We ran rev-vdW-DF2 on a single Ir adatom on bare β-Mo2N(001) (remark: the adatom is metastable, as it's lower once it enters or rearranges the surface) and found that its shortest distance to an Mo atom at the most stable adsorption site is 2.61 Å, its vertical adatom height in the most favourable adsorption site, referenced to the clean surface's outermost atom is 1.39 Å, its net Bader charge at the lowest-energy adsorption site is -0.74 e and its size of the adatom's Hirshfeld spin moment at its lowest-energy binding site is 0.00 Bohr magnetons. When one adsorbed P atom on an Mo(100) substrate is calculated with PBEsol, the shortest distance to an Mo atom at the most stable adsorption site is 2.45 Å, the vertical adatom height in the most favourable adsorption site, referenced to the clean surface's outermost atom is 1.10 Å, the net Bader charge at the lowest-energy adsorption site is -0.90 e and the size of the adatom's Hirshfeld spin moment at its lowest-energy binding site is 0.00 Bohr magnetons.